When the (10-11) surface plane of rhombohedral OsPt4 in R-3m, no. 166 (4.8 Å slab) is calculated with PBEsol, the near-Fermi-level density of states (DOS, window half-width ≈ 0.2 eV) is 1.286 states/eV per atom.

We ran PBEsol on beta-AlCo (remark: doubtful) and found that its near-Fermi-level density of states (DOS, window half-width ≈ 0.4 eV) is 0.427 states/eV per atom.

We ran rVV10 on a neutral B interstitial defect in 6R-TaS2 in R3m, no. 160 (24-atom supercell) and found that its near-Fermi-level density of states (DOS, window half-width ≈ 0.4 eV) is 0.430 states/eV per atom.

We ran PBEsol on the (1 0 0) surface plane of orthorhombic ZrSe2 in Pca2_1, no. 29 (6.7 Å slab) and found that its surface energy per unit area is 0.85 J/m2.

We ran revPBE+D3(BJ) on cubic ordered AlSb0.75As0.25 in P-43m, no. 215 (remark: doubtful: it includes the strain energy of another functional's geometry) and found that its formation energy per atom is -0.08 eV atom⁻¹.

We ran MS2 on the (1 1 0) surface plane of cubic MgO in Fm-3m, no. 225 (12.0 Å slab) and found that its computed VBM–CBM gap is 2.29 eV. As measured, bulk MgO (Fm-3m) has a band gap of 7.8 eV (direct).

We ran PBEsol on Fe substituting for Mo in Mo in Im-3m (1 in 32) and found that its ΔE_sub is 0.60 eV.

When Si2SnC in P31m is calculated with r2SCAN, the volume per atom is 17.4 Å³ per atom.

We ran r2SCAN on the neutral Te vacancy (site 2 of 5) in monoclinic Ge2BiSbTe5 in Cm, no. 8 (36-site supercell, all Δμ = 0 relative to the elemental phases) (remark: doubtful: it includes the strain energy of another functional's geometry) and found that its defect formation enthalpy ΔHf is 1.02 eV.

We ran LDA on In on the Mo site in hexagonal TiMoSe4 in P-6m2, no. 187 (substituted fraction x = 1/4) and found that its near-Fermi-level density of states (DOS, window half-width ≈ 0.4 eV) is 0.609 states/eV per atom.

When the (0001) surface plane of corundum-type In2S3 (6.0 Å slab) is calculated with PBEsol+D3(BJ), the conduction band minimum below the vacuum level is 4.80 eV.

When a neutral H interstitial defect in D022 TiAl3 (36-atom supercell) is calculated with r2SCAN, the near-Fermi-level density of states (DOS, window half-width ≈ 0.4 eV) is 0.370 states/eV per atom.

We ran PBEsol on As on the Te site in a sheet of Sc2Se2Te (substituted fraction x = 1/7) and found that its computed maximum bandgap in the neighbourhood of the Fermi energy is 0.813 eV and its computed energy gap between occupied and unoccupied states is 0.000 eV.

We ran PBE on the (1 1 0) surface plane of tetragonal ordered PbS0.5Se0.5 in P4mm, no. 99 (12.3 Å slab) and found that its surface energy per unit area is 0.15 J/m2.

When monoclinic SnPbAl4O8 in Pm, no. 6 is calculated with SevenNet-0+D3(BJ) (machine-learned potential), the speed of sound (shear waves, polycrystal) is 2.674 km/s and the ΘD (elastic) is 365.7 K.

When the (111) surface of antifluorite Mg2Ge in Fm-3m (18.4 Å film) is calculated with PBEsol, the mean nearest-neighbour distance is 2.735 angstrom, the slab thickness d between the centres of the outermost atoms is 16.20 angstrom and the separation of the closest pair of atoms is 2.684 angstrom.

When BaCaH4Ge2O8 in I-4 is calculated with r2SCAN, the formation energy per atom is -1.96 eV atom⁻¹.

When the (100) surface of KIn2Ga2 in I4/mmm (4.6 Å film) is calculated with PBE (remark: doubtful), the near-Fermi-level density of states (DOS, window half-width ≈ 0.2 eV) is 0.524 states/eV per atom.

When Cl on the Se site (site 1 of 3) in trigonal SnPtSSe3 in P3m1, no. 156 (substituted fraction x = 1/12) is calculated with rev-vdW-DF2 (remark: doubtful), the near-Fermi-level density of states (DOS, window half-width ≈ 0.4 eV) is 0.229 states/eV per atom.

We ran PET-OMAD-S (machine-learned potential) on Ga3PAsSb in P3m1 and found that its min. optical phonon freq. at Γ (imag. as negative) is 46.51 1/cm.

When monoclinic ordered NiPt3Ge0.5Si1.5 in Pm, no. 6 is calculated with PBE, the near-Fermi-level density of states (DOS, window half-width ≈ 0.4 eV) is 0.283 states/eV per atom.

We ran SevenNet-l3i5 (machine-learned potential) on orthorhombic CaCdS2O8 in Amm2, no. 38 and found that its volume per atom is 13.0 Å³ per atom.

When Cl on the S site (site 3 of 5) in trigonal Sn3S5Se in P3m1, no. 156 (x_Cl = 20%) is calculated with PBE+D3(BJ), the computed energy gap between occupied and unoccupied states is 0.000 eV.

We ran PBE+D3(BJ) on a sheet of Bi2Sb2Te5Se in Cm (2 layers) (remark: doubtful) and found that its conduction band minimum below the vacuum level is 4.67 eV.